Calculated properties

Within DFT-LDA, a neutral Ti vacancy in TiNiSi2 (No. 123) (pure-element reservoirs, 32-atom supercell) (remark: doubtful: it includes the strain energy of another functional's geometry) is found to have an E_form of 1.93 eV.

Within r²SCAN, a neutral Si vacancy in stishovite (silica) (supercell size: 24 atoms, chemical potential limit: Si-rich) is found to have an E_form of 15.04 eV.

A neutral Si vacancy (site 1 of 2) in Mg4SnGeSi2N8 (No. 1) (pure-element reservoirs, 32-atom supercell) was studied in PET-OMat-S (machine-learned potential), where its E_form equals 10.86 eV.

A neutral Si vacancy (next to 5 Si, 3 Ta and 2 W) in TaWSi4 (No. 65) (pure-element reservoirs, 36-atom supercell) was studied in GGA-PBEsol, where its E_form equals 3.33 eV.

A neutral W-on-Nb antisite defect (site 1 of 2) in Nb2W2SSe7 (No. 156) (pure-element reservoirs, 48-atom supercell) was studied in r²SCAN (remark: doubtful: it includes the strain energy of another functional's geometry), where its E_form equals 0.83 eV.

A neutral Rh-on-Pt antisite defect in RhPtO4 (No. 65) (pure-element reservoirs, 24-atom supercell) was studied in SevenNet-l3i5 (machine-learned potential), where its E_form equals -1.09 eV.

A neutral Ga vacancy in LiGaS2 (P3m1) (36-atom cell, from the pure elements) was studied in GGA-PBEsol, where its E_form equals 4.22 eV.

Within r2SCAN+D3(BJ), a neutral In vacancy (4-fold site) in In2GaS4 (P3m1) (28-atom cell, from the pure elements) is found to have an E_form of -1.23 eV.

Within r²SCAN, a neutral C vacancy (site 1 of 6) in GeSi5C6 (No. 156) (pure-element reservoirs, 48-atom supercell) is found to have an E_form of 2.96 eV.

A neutral H interstitial defect in Li2AgAlN2 (No. 31) (pure-element reservoirs, 24-atom supercell) was studied in GGA-PBE, where its E_form equals 0.04 eV.

Within PET-OMAD-S (machine-learned potential), a neutral S-on-Sn antisite defect (next to 3 S and 3 Se) in ordered SnS1.25Se0.75 (No. 160) (pure-element reservoirs, 24-atom supercell) is found to have an E_form of 2.30 eV.

Within GGA-PBE, a neutral N vacancy in magnesium germanium nitride (No. 166) (pure-element reservoirs, 28-atom supercell) (remark: doubtful: it includes the strain energy of another functional's geometry) is found to have an E_form of 3.35 eV.

Within GGA-PBE, a neutral P vacancy in Mg4P2Se (No. 123) (pure-element reservoirs, 28-atom supercell) is found to have an E_form of 0.14 eV.

Within MACE-MPA-0 (machine-learned potential), a neutral Mo vacancy in ordered W0.5Mo0.5Se2 (No. 187) (pure-element reservoirs, 24-atom supercell) (remark: doubtful: it includes the strain energy of another functional's geometry) is found to have an E_form of 3.89 eV.

Within optB86b-vdW, a neutral O vacancy (site 4 of 4) in WRu3O8 (No. 47) (pure-element reservoirs, 24-atom supercell) (remark: doubtful: it includes the strain energy of another functional's geometry) is found to have an E_form of 4.73 eV.

Within r²SCAN, a neutral Mo-on-Re antisite (site 2 of 2) in Re3MoO12 (P4/mmm) (32-atom cell, from the pure elements) (remark: doubtful) is found to have an E_form of -1.66 eV.

Within DFT-LDA, a neutral Al vacancy in Ga2AlPAs2 (No. 156) (pure-element reservoirs, 24-atom supercell) (remark: doubtful: it includes the strain energy of another functional's geometry) is found to have an E_form of 3.89 eV.

A neutral N vacancy (next to 2 Mo, 3 Ta and 1 W) in TaWMoN3 (No. 31) (pure-element reservoirs, 24-atom supercell) was studied in WC (remark: doubtful: it includes the strain energy of another functional's geometry), where its E_form equals 2.59 eV.

Within MACE-MPA-0+D3(BJ) (machine-learned potential), a neutral As-on-Al antisite defect (next to 4 Sb) in In4Al4As3Sb5 (No. 8) (pure-element reservoirs, 48-atom supercell) is found to have an E_form of 1.08 eV.

Within r²SCAN, neutral interstitial O in magnesium oxide (No. 216) (supercell size: 32 atoms, chemical potential limit: O-rich) is found to have an E_form of 1.46 eV.

Within GGA-PBEsol, a neutral Ti vacancy in B27 titanium monosilicide (supercell size: 32 atoms, chemical potential limit: Ti-rich) is found to have an E_form of 3.47 eV.

A neutral B vacancy (site 4 of 4) in ordered W0.5Mo0.5B2 (No. 164) (pure-element reservoirs, 48-atom supercell) was studied in PET-OMAD-S (machine-learned potential), where its E_form equals 0.54 eV.

Within r2SCAN+D3(BJ), a neutral Sb vacancy in paraelectric antimony sulfoiodide (No. 62) (pure-element reservoirs, 24-atom supercell) is found to have an E_form of 2.75 eV.

A neutral Ge vacancy in Zr2GeSiS2 (No. 115) (pure-element reservoirs, 24-atom supercell) was studied in GGA-PBEsol, where its E_form equals 2.14 eV.

Within r²SCAN, a neutral Mo vacancy in TiMo (No. 65) (supercell size: 32 atoms, chemical potential limit: Ti-rich) is found to have an E_form of 2.86 eV.

Within GGA-PBEsol, a neutral Si vacancy (site 1 of 4) in GeSi2N4 (No. 6) (pure-element reservoirs, 28-atom supercell) is found to have an E_form of 11.75 eV.

A neutral S vacancy in shandite Co3Sn2S2 (pure-element reservoirs, 28-atom supercell) was studied in PET-OMat-S (machine-learned potential), where its E_form equals 2.38 eV.

A neutral Ge vacancy (site 1 of 2) in SnGe2Si3N8 (No. 6) (pure-element reservoirs, 28-atom supercell) was studied in r²SCAN (remark: doubtful: it includes the strain energy of another functional's geometry), where its E_form equals 8.83 eV.

A neutral Si vacancy in YLuSi2O7 (No. 5) (pure-element reservoirs, 33-atom supercell) was studied in r²SCAN (remark: doubtful: it includes the strain energy of another functional's geometry), where its E_form equals 16.06 eV.

Within r²SCAN, a neutral Sc vacancy in FeScO3 (No. 155) (pure-element reservoirs, 40-atom supercell) (remark: doubtful: it includes the strain energy of another functional's geometry) is found to have an E_form of 10.27 eV.

A neutral Al-on-In antisite in CdAlInTe4 (I-4) (35-atom cell, from the pure elements) was studied in MACE-MPA-0+D3(BJ) (machine-learned potential), where its E_form equals -0.16 eV.

Within MACE-MPA-0 (machine-learned potential), a neutral Ga-on-P antisite defect in InGaPAs (No. 24) (pure-element reservoirs, 32-atom supercell) is found to have an E_form of 1.31 eV.